With HSE06, we obtain for BaSrCa2Zn2N4 (space group Amm2, #38) a polycrystalline transverse sound velocity of 2.659 km/s and a θ_D from elastic constants of 333.3 K.
Calculations on a (010) slab of Ti2NbB4 (space group Immm, #71) (8.1 Å slab) with HSE12+SOC yield a near-Fermi-level density of states (DOS, window half-width ≈ 0.2 eV) of 0.219 states/eV per atom.